[DFT (PBEsol)] Na2Ti2Sb2O in I4/mmm, neutral sodium vacancy, 35-atom supercell, referenced to the pure elements: defect formation energy = 0.97 eV